Computed values

## Mn3Al2B2 (Cmmm), (100) surface, 5.7 Å film
mTASK results
density of states within about 0.2 eV of the Fermi level: 0.339 states/eV per atom
spin polarisation near the Fermi level: -11.56 %